Computed values

When the C–Zn complex (C_Al–Zn_Al) in α-Al2O3 (Q = +2, S = 1, ~C1) is calculated with HSE06 hybrid DFT, the summed spin population Σρ(Al) is -0.03 electrons, the summed spin population Σρ(C) is 0.00 electrons, the summed spin population Σρ(O) is 2.01 electrons and the summed spin population Σρ(Zn) is 0.02 electrons. When Ge on Al's site next to Sc on Al's site in wurtzite AlN [P63mc] (charge 0, spin 1/2, about C1 symmetry) is calculated with HSE06 hybrid DFT (remark: this charge is never the stable one), the summed spin population Σρ(Al) is 0.15 electrons, the summed spin population Σρ(Ge) is 0.24 electrons, the summed spin population Σρ(N) is 0.41 electrons and the summed spin population Σρ(Sc) is 0.20 electrons.